First-principles data

Crystal, Case, Method, Remark, Result
amorphous InGaZnO4 with 6.9 OH per nm², "band of the Hf-O stretch of O bonded to Hf and In (mixed with the In-O stretch of O bonded to Hf and In; one mode per cell) at the reacting site after the step O-H* + O-HfCl3* → (O)2HfCl2* + HCl (earlier: HfCl4 binds at O-H and loses Cl as HCl), 1.2 nm² cell", r2SCAN+rVV10, "one small patch, and a learned potential made the glass; the product may have lower forms", mean length of the bonds involved in the stretch 1.869 Å; longitudinal Cartesian force constant between the bonded atoms 28.8 eV/Å²; contribution of the assigned motion to the band 61 %
bare Mo(110), "band of the Mo-O stretch of O bonded to C and three Mo (the higher in wavenumber of 2 such; one mode per cell) at the reacting site before the step OMe* → H2C=O* + H* (earlier: OMe is adsorbed alone), 1.1 nm² cell", r2SCAN+rVV10, -, mean length of the bonds involved in the stretch 2.132 Å; longitudinal Cartesian force constant between the bonded atoms 7.9 eV/Å²; contribution of the assigned motion to the band 79 %
(101) surface of α-cristobalite SiO2 with 4.9 Q³ silanols/nm², "band of the antisymmetric Hf-Cl stretch of Cl bonded to Hf (one mode per cell) at the reacting site before the step O-HfCl3* + MeOH → O-HfCl2(OMe)* + HCl (earlier: HfCl4 binds at O-H and loses Cl as HCl), A_cell = 1.6 nm²", DFT (PBEsol), -, mean length of the bonds involved in the stretch 2.369 Å
(10-10) surface of AlN with one NH2 group bonded to each outermost aluminum and one hydrogen atom to each outermost nitrogen, "band of the Al-N stretch of NH2 bonded to Al (2 modes per cell) at the reacting site after the step N-H* + Hf(NMe2)4 → N-Hf(NMe2)3* + HNMe2, A_cell = 0.9 nm²", rev-vdW-DF2, the product may have lower forms, mean length of the bonds involved in the stretch 1.841 Å
clean Si(111)-2 × 2 bearing adatoms, "band of the antisymmetric Si-Cl stretch of Cl bonded to Si (one mode per cell) at the reacting site after the step SiH2Cl2(g) → SiHCl2* + H* (at an adatom and the nearest rest atom (bare Si and bare Si)), A_cell = 1.5 nm²", DFT (PBEsol), the product may have lower forms, mean length of the bonds involved in the stretch 2.059 Å
hydroxylated m-HfO2(-111) (2.3 terminal OH and 2.3 μ-OH per nm²), "band of the Si-C stretch of CH2 bonded to C and Si (one mode per cell) at the reacting site after the step O-H* + Si(nPr)Cl3 → O-Si(nPr)Cl2* + HCl, A_cell = 1.3 nm²", r2SCAN+rVV10, the product may have lower forms, mean length of the bonds involved in the stretch 1.890 Å; longitudinal Cartesian force constant between the bonded atoms 12.1 eV/Å²; contribution of the assigned motion to the band 53 %
"zinc-blende ZnS(110) with 1 ML of H2S (one per surface Zn), one-third dissociated into SH and H", "band of the S-H stretch of weakly hydrogen-bonded SH bonded to three Zn (2 modes per cell), A_cell = 1.2 nm²", r2SCAN+rVV10, -, mean length of the bonds involved in the stretch 1.350 Å; longitudinal Cartesian force constant between the bonded atoms 23.5 eV/Å²; length of the H···S hydrogen bond 2.72 Å
β-Si3N4(0001) with 6.0 NH2 and 6.0 NH per nm², "band of the N-H stretch of weakly hydrogen-bonded NH bonded to two Si (2 modes per cell) at the reacting site before the step N-H* + SiHCl3 → N-SiHCl2* + HCl, 1.5 nm² cell", DFT (PBEsol), -, mean length of the bonds involved in the stretch 1.040 Å
bare Rh(111), "band of the Al-C stretch of CH3 bonded to Al (mixed with the rock of CH3 bonded to Al; one mode per cell) at the reacting site before the step Cl* + AlMe2* → AlMe2Cl (earlier: AlMe2Cl monomer dissociates at its bond to Cl), 1.0 nm² cell", DFT (PBEsol), -, mean length of the bonds involved in the stretch 1.953 Å
2×1 reconstruction of clean Si0.75Ge0.25(001), "band of the antisymmetric As-H stretch of AsH2 bonded to Si (one mode per cell) at the reacting site after the step AsH3(g) → AsH2* + H* (at the two atoms of one dimer (bare Si and bare Si)), A_cell = 2.4 nm²", DFT (PBEsol), the product may have lower forms, mean length of the bonds involved in the stretch 1.538 Å
hydroxylated α-Al2O3(0001) (15.3 bridging OH/nm²), "band of the symmetric C-H stretch of CH2 bonded to C and Zn (one mode per cell) at the reacting site after the step O-SiMe3* + ZnEt2 → O-ZnEt* + SiMe3Et (earlier: SiMe3(NMe2) binds at O-H and loses NMe2 as HNMe2), A_cell = 1.4 nm²", rev-vdW-DF2, the product may have lower forms, mean length of the bonds involved in the stretch 1.104 Å
Ru(0001) with hcp-site O at one-quarter-monolayer coverage in a (2×2) arrangement, "band of the C-H stretch of CH2 bonded to C and Ru (the lower in wavenumber of 2 such; one mode per cell) at the reacting site after the step Pt(MeCp)Me3 → C9H15Pt* + H* (Pt(MeCp)Me3 dissociates at a C-H bond of the ring's methyl), A_cell = 1.0 nm²", r2SCAN+rVV10, the product may have lower forms, mean length of the bonds involved in the stretch 1.099 Å; longitudinal Cartesian force constant between the bonded atoms 28.4 eV/Å²
bare Ir(111) surface, "band of the C-H stretch of CH bonded to two C, Ir and Pt (2 modes per cell) at the reacting site after the step Pt(MeCp)Me3 → C9H15Pt* + H* (Pt(MeCp)Me3 dissociates at a C-H bond of the ring's methyl), A_cell = 1.0 nm²", DFT (PBEsol), the product may have lower forms, mean length of the bonds involved in the stretch 1.096 Å
(111)-oriented bixbyite Y2O3 with a hydroxylated surface (bridging OH: 3.1 nm⁻²), "band of the O-H stretch of OH bonded to three Y (2 modes per cell) at the reacting site before the step O-H* + MoO2Cl2 → O-MoO2Cl* + HCl, A_cell = 1.9 nm²", DFT (PBEsol), -, mean length of the bonds involved in the stretch 0.971 Å
"hydroxylated anatase TiO2(001), with 4.7 terminal OH per nm²", "band of the O-H stretch of weakly hydrogen-bonded OH bonded to Ti (2 modes per cell), 1.3 nm² cell", rev-vdW-DF2, the real surface's full reconstruction is left out, mean length of the bonds involved in the stretch 0.988 Å
(001) facet of monoclinic ZrO2 hydroxylated to 7.5 bridging OH sites per nm², "band of the O-H stretch of OH bonded to two Zr (4 modes per cell) at the reacting site before the step O-H* + HfCl4 → O-HfCl3* + HCl, A_cell = 1.1 nm²", DFT (PBEsol), -, mean length of the bonds involved in the stretch 0.972 Å